First-principles data

| Compound | Symmetry | System | Theory | Lowest q = 0 optical phonon frequency ν$_{opt}$ (minus sign if imaginary) [cm^-1] |
|---|---|---|---|---|
| WMoS$_2$Te$_2$ | P$\bar{6}$m2 | at 6 GPa | rVV10 | 36.90 |
| KLiBi$_2$O$_6$ | R3m | - | PBE | -118.2 |
| NaCaAsO$_4$ | Pnma | +4.5% biaxial strain in the (001) plane, other dimensions held | PBE | 69.99 |
| ZrWMo$_2$N$_4$ | P$\bar{3}$m1 | - | PET-OMat-S (machine-learned potential) | 97.18 |